Computed values

Cu in Fm-3m, solute In on the (111) surface, unreconstructed, with the B step (close-packed, with a triangular microfacet), on the vicinal (332) surface with terraces 11.7 Å wide, one In per 7.6 Å of step | RPBE on rescaled PBEsol geometries (remark: not checked against measurements; sensitive to the k-mesh) | step-edge binding energy E_b (most favourable terrace site to most favourable step site, positive for attraction to the step): 0.14 eV | shift in step-edge energy per unit length for terrace-to-step transfer of indium: -18 meV/Å | dilute-limit Boltzmann estimate of log10(best step site occupancy/best terrace site occupancy) at 25 °C: 2.3 | dilute-limit Boltzmann estimate of log10(best step site occupancy/best terrace site occupancy) at 200 °C: 1.5 | dilute-limit Boltzmann estimate of log10(best step site occupancy/best terrace site occupancy) at 400 °C: 1.0